Calculated properties

* *CH$_{3}$CNHCH → *CH$_{3}$CNHC + *H over Ru(0001): rev-vdW-DF2 (remark: this method missed its lab check) reaction barrier measured from the adsorbed reactant 0.44 eV